DFT results

r2SCAN+rVV10 run on Si(100)-(2×1), with one H on each dimer atom, reaction Si-H* + Ru(chd)(CO)3 → Si-Ru(CO)3(chd·H)* (Ru(chd)(CO)3 = tricarbonyl(1,3-cyclohexadiene)ruthenium), 1.18 nm² cell finished: newly formed H-C bond length in the product = 1.21 angstrom, newly formed Ru-Si bond length in the product = 2.56 angstrom